We ran PBEsol ΔSCF on r2SCAN+rVV10 geometries on a surface Ti atom (bonded to 5 O, and to O of the adsorbate; 1.5 Å below the adsorbate-free surface's top heavy atom) beside the adsorbed product of the step O-TiCl3* + H2O → O-TiCl2(OH)* + HCl (earlier: TiCl4 binds at O-H and loses Cl as HCl) on anatase TiO2(001) hydroxylated to 4.7 terminal OH groups/nm² (adsorbate coverage of 0.78 per nm²) (remark: its lab check passed, but had no case like this; the real surface's full reconstruction is left out; the product may have lower forms; less sure for a transition metal in a compound) and found that its core-level Ti 2p3/2 binding-energy shift (relative to the substrate's own line) is 0.11 eV.